Calculated properties

hybrid DFT (HSE06) predicts that Dy2Pt2BiSb (P-4m2) (remark: doubtful: it includes the strain energy of another functional's geometry) has a mixing enthalpy with respect to F-43m DyPtSb and F-43m DyPtBi of -469.4 meV per atom.

HSE06+D3(BJ) predicts that CuC$_2$NH$_2$Br (P-1, no. 2) (+2.4% (010) biaxial strain, out-of-plane dimension fixed) has a minimum optical phonon frequency ω$_{min}$ at the Γ point (imaginary modes negative) of 43.18 cm-1.

DFT-PBEsol predicts that V$_2$YLaO$_8$ (I-4m2, no. 119) has a computed energy gap of 2.98 eV.

DFT-PBEsol gives BaYNO (P4/mmm) a bulk modulus B of 110 GPa.

r2SCAN+D3(BJ)-ATM gives Ba3SrTa2Se9 (P-3m1) a cell volume per atom of 30.8 Å³/atom.

DFT-PBEsol gives Zn4As2IBr (I-4) (+0.8% biaxial strain in the (100) plane) (remark: without LO-TO splitting) a top zone-centre optical mode of 292 cm-1.

DFT-PBEsol predicts that LiYCaS$_3$ (C2/m, no. 12) has a minimum optical phonon frequency ω$_{min}$ at the Γ point (imaginary modes negative) of 89.90 cm-1, a mean electronic dielectric constant ε$_∞$ of 6.084 and an isotropically averaged refractive index n(λ → ∞) of 2.466.

DFT (r2SCAN) gives Zn3Zr2TiN6 (C2/m) (remark: doubtful) an electron effective mass m* of 0.90 m₀.